Computed values

When the gas-phase ligand exchange SiCl4 + SiH3N(CH3)2 → SiCl3N(CH3)2 + SiH3Cl is calculated with ωB97M-V//ωB97X-D3(BJ) (remark: not checked against measurements; part of the path wasn't followed, so the barrier may be higher), the ΔH‡(298 K) relative to separated reactants on the singlet surface is 65.3 kJ mol⁻¹.

We ran transition-state theory on optB88-vdW//r²SCAN+rVV10 on the reaction HfCl4 → HfCl3* + Cl* at a full inhibitor layer of N,N-dimethylaniline (bound by PhNMe2 → C8H10N* + ½ H2; 1.9 per nm²), less one molecule per cell, on clean (0001) surface of ruthenium (in-plane cell area 1.57 nm², pressure of the gas 10 Pa) (remark: not checked against measurements; from a constrained structure, not a true saddle; with estimated vibrations) and found that its activation energy for reaction out of the adsorbed state from the Arrhenius equation at 250 °C is 0.14 eV, its log10 of the forward rate constant from the adsorbed state (s⁻¹) at 250 °C is 11.8, its log10 of the rate constant of the reverse reaction in s⁻¹ at 250 °C is 12.6 and its log10(r_fwd / s⁻¹) per site at 250 °C, reverse reaction neglected is 4.1.

We ran HSE06-D3//r²SCAN+rVV10 on the β-Si3N4(0001) surface bearing 6.0 NH2 and 6.0 NH per nm², with adsorbed ClF3 (coverage 0.67 per nm², reacted: split into F2Cl (unbound) and F (on N), 1 Cl-F bond opened) (remark: not checked against measurements; other products may be lower) and found that its adsorption energy with surface reaction, referenced to the gas-phase molecule (exothermic negative) is -1.98 eV.

We ran r²SCAN+rVV10 on the reaction HF(g) → HF(surface, split or whole) on rearranged form of amorphous SiO2 with OH, after adsorbing 5.5 HF per nm² (1.45 nm² cell) (remark: not checked against measurements; a rebuilt layer, which a real surface needn't reach; one patch of a glass that a learned potential made) and found that its average ΔE of reaction over the coverage range from zero to the present coverage is -0.91 eV and its interval-averaged reaction energy (coverage from 4.1/nm² to the current coverage) is -0.76 eV.

When SiH3SiHSiH3 adsorbed on Co/Si-terminated CoSi2(110) is calculated with optB88-vdW//rev-vdW-DF2 (remark: the same calculation in rev-vdW-DF2 missed its lab check; an adsorbate has partly split; some starts fell apart, so it may be short-lived), the formation energy relative to SiH4(g) and H2(g) is -1.87 eV.

We ran RPBE on a lone Co adatom on an Ta-doped Co(0001) surface (1/4 of top-layer sites substituted) (remark: the same calculation in r2SCAN+rVV10 missed its lab check on metal adatoms; the added element's arrangement is assumed) and found that its energy change on adsorbing an isolated atom on the surface (negative if bound) is -3.936 eV.

We ran transition-state theory on rev-vdW-DF2//r²SCAN+rVV10 on the reaction [C2H5S]* + MoCl5 → Cl* + [C2H5S]MoCl4 at a full inhibitor layer of ethanethiol (bound by EtSH → C2H5S* + ½ H2; 6.1 per nm²) on clean (110) surface of tungsten (in-plane cell area 1.48 nm², pressure of the gas 10 Pa) (remark: not checked against measurements; each molecule is taken to wait as the bound ion; the adsorbed precursor is ionized, so this holds only at about one per cell; with estimated vibrations) and found that its activation energy for reaction out of the adsorbed state from the Arrhenius equation at 400 °C is 2.19 eV and its log10 of the forward rate constant from the adsorbed state (s⁻¹) at 400 °C is -5.0.

When a Cl atom (bonded to Zr, and to Si of the surface; one of 2 alike) of intact adsorbed ZrCl4 on bare (100)-oriented silicon surface with asymmetric dimers in a primitive (2×2) pattern (adsorbate coverage of 0.85 per nm²) is calculated with PBEsol ΔSCF on r²SCAN+rVV10 geometries (remark: not checked against measurements; partly dissociated, with a bond stretched by over 18%; at best metastable, as a reacted form is lower), the Cl 2p3/2 BE shift (reference: Cl attached to Zr in ZrCl4 vapor) is -1.34 eV.

We ran PBE0-D3(BJ)//ωB97X-D3(BJ) on gaseous ZrCpCl3 (name: trichloro(cyclopentadienyl)zirconium) (remark: not checked against measurements) and found that its vertical IE is 9.60 eV, its AIE is 9.20 eV, its electron affinity at the fixed neutral geometry is 0.61 eV, its electron affinity (adiabatic) is 1.10 eV and its vertical detachment energy (VDE) of the anion is 1.51 eV.

We ran r²SCAN on interstitial O in amorphous In-Zn oxide (In:Zn = 1:2) (charge -1, with O bonded to Zn at 1.97 Å, Zn at 2.05 Å, Zn at 2.09 Å) (remark: a learned potential made the glass) and found that its AIM charge q(O) of that atom is -0.94 e.

When (2,4-dimethylpentadienyl)(ethylcyclopentadienyl)ruthenium adsorbed on amorphous Al2O3 film surface with an areal OH density of 7.2/nm² (A = 1.11 nm² per cell) is calculated with transition-state theory on rev-vdW-DF2//r²SCAN+rVV10 (remark: not checked against measurements; one patch of a glass that a learned potential made; the slab has a lower form), the activation energy of non-dissociative desorption at 250 °C (Arrhenius) is 0.97 eV, the log10 k_des (k_des in s⁻¹) for desorption of the intact molecule at 150 °C is 6.6, the log10 k_des (k_des in s⁻¹) for desorption of the intact molecule at 250 °C is 8.9, the log10 k_des (k_des in s⁻¹) for desorption of the intact molecule at 350 °C is 10.4 and the log10 k_des (k_des in s⁻¹) for desorption of the intact molecule at 450 °C is 11.4.

When the gas-phase dissociative ionization e⁻ + TaOBr2 → TaBr2⁺ + O + 2 e⁻ is calculated with PBE0-D3(BJ)//ωB97X-D3(BJ) (remark: not checked against measurements), the thermochemical threshold at 0 K is 15.50 eV.

We ran r²SCAN+rVV10 on Ag (single atom) / free-standing pristine hexagonal SiO2 bilayer (in its most strongly bound position) and found that its vertical distance from the sheet midplane is 0.01 Å, its atoms-in-molecules (AIM) charge on Ag is 0.09 e, its Hirshfeld magnetic moment of Ag is 0.57 Bohr magnetons, its total magnetization is 1 Bohr magnetons, its shortest Ag-O distance is 3.08 Å and its shortest Ag-Si distance is 3.44 Å.

When an unsupported Ø 0.57 nm nanowire with [110] axial orientation, made of Al1 Ru1 (Pm-3m, no. 221) (8 atoms/cell, cell formula Al4Ru4, 300 K, I ∥ wire axis) is calculated with PBEsol on rescaled r²SCAN geometries (remark: not checked against measurements; functionals differ widely on its moments; its moments gain little, and may vanish with more k-points; very sensitive to the Fermi level; another spin state competes), the Sharvin conductance is 2.11 G₀, the ballistic Landauer conductance per cross-sectional area G/A is 0.654 ×10¹⁵ S/m², the area-normalized ballistic conductance relative to bulk is 0.477, the conductivity relative to bulk at the same constant relaxation time is 0.163 and the majority-spin ballistic conductance fraction G_maj/(G_maj + G_min) is 47 %.

When the N_O-N_O complex in monoclinic HfO2 (P21/c, no. 14) (charge +2, spin 1, on the O site with 3 Hf at a mean 2.08 Å and the O site with 3 Hf at a mean 2.08 Å, about C1 symmetry, nucleus: Hf with 5 O at 2.01 to 2.16 Å and 2 N at 2.22 to 2.35 Å, 2.22 Å from the atom with the most spin) is calculated with r²SCAN on HSE06 geometries, the Voronoi atomic spin population ρ is 0.079 electrons.

We ran r²SCAN+rVV10//rev-vdW-DF2 on the breakup of surface-bound SiBrI2 into surface-bound SiI2 and Br fragments on (021)-oriented, Si-terminated C49 TiSi2 (crystal axes chosen so that a < c < b) (remark: the same calculation in rev-vdW-DF2 missed its lab check; the surface itself rearranges; an adsorbate has partly split; the barrier may be far too high, as the path may not begin at the reactant's lowest pose; an earlier saddle may be higher) and found that its energy barrier for the surface reaction from the adsorbed initial state is 0.53 eV.

When an O atom (bonded to 2 In and 1 Ga; 3.13 Å from the defect) at an O vacancy holding one H (charge +1; as H on metal; the missing O was bonded to 3 In; nearest metals In at 2.0 Å, In at 2.0 Å, In at 2.2 Å, Ga at 3.5 Å and Zn at 3.7 Å) in In-Ga-Zn oxide (amorphous, 3:1:2 metal atomic ratio) is calculated with LAK on r²SCAN geometries (remark: such values missed their lab check; a learned potential made the glass), the NQCC C_Q for ¹⁷O is 4.86 MHz.

When CH3C(CH)NC(CH3)(O)O* → CH3C(CH)N* + CH3C(O)O* on Cu(111) is calculated with rev-vdW-DF2, the N-C bond length in the transition state (breaking bond) is 1.87 Å, the transition-state imaginary-mode wavenumber with immobile slab atoms, sign dropped is 270 cm-1, the net Bader charge of the adsorbate at the transition state is -1.64 e and the zero-point vibrational energy correction to the forward reaction barrier is -0.06 eV.

When gaseous Au(PH3) (name: (phosphine)gold) is calculated with ωB97M-V without VV10//ωB97X-D3(BJ) (remark: not checked against measurements), the mean static electronic polarizability volume α′ is 11.5 Å³.

We ran ωB97M-V/SMD//B3LYP-D4 on the oxidation of the Ge–Ge bond in the Ge model cluster GeH2F-GeH3 by aqueous H2O2 (stepwise oxidative pathway, 1 M etchant, 3 added explicit waters) (remark: this method missed its lab check; ωB97M-V's barriers for Ge and SiGe are far above those from measured etch rates) and found that its overall free-energy barrier ΔG‡ (25 °C, largest climb from the reactants or any earlier minimum) is 130.6 kJ mol⁻¹, its base-10 logarithm of the per-bond Eyring rate in s⁻¹ at 25 °C and an etchant concentration of 1 mol L⁻¹ is -10.1 and its per-bond log_10(k_TST/L mol⁻¹ s⁻¹) at 25 °C in the dilute limit is -10.1.

We ran GGA-PBEsol on monoclinic P21/c ZrO2 with 6.25% Ge substitution on the cation sublattice and 1.56% uncompensated vacancies on the O sublattice (fully relaxed, single Zr30Ge2O63 SQS) (remark: not checked against measurements) and found that its E − E_Pca2_1 is -47.2 meV per formula unit.

When a Ga atom (bonded to 5 O; 3.96 Å from the defect) at an O vacancy (charge +2; the missing O was bonded to 3 Ga; nearest metals Ga at 2.3 Å, Ga at 2.4 Å, Ga at 2.7 Å, Ga at 3.0 Å and Ga at 3.3 Å) in amorphous Ga2O3 is calculated with r²SCAN (remark: such values missed their lab check; a learned potential made the glass), the nuclear quadrupole coupling constant C_Q of ⁷¹Ga is -21.3 MHz and the quadrupolar asymmetry parameter η_Q is 0.59.

When adsorbed SiH2CH2CHCH2 on the Si-terminated (011) facet of IrSi (axes chosen so that b < a < c) is calculated with rev-vdW-DF2, the max. Si-H bond length (adsorbate) is 1.78 Å.

We ran r²SCAN+rVV10 on wurtzite AlN with Zn on 4.17% of the cation sites and Sn on 4.17% of the cation sites (stress-free, one quasi-random Al44Zn2Sn2N48 cell, single domain) (remark: not checked against measurements) and found that its elastic stiffness coefficient c11 (Voigt notation) is 391 GPa, its elastic stiffness coefficient c12 (Voigt notation) is 138 GPa, its elastic stiffness coefficient c13 (Voigt notation) is 107 GPa, its elastic stiffness coefficient c33 (Voigt notation) is 374 GPa and its elastic stiffness coefficient c44 (Voigt notation) is 115 GPa.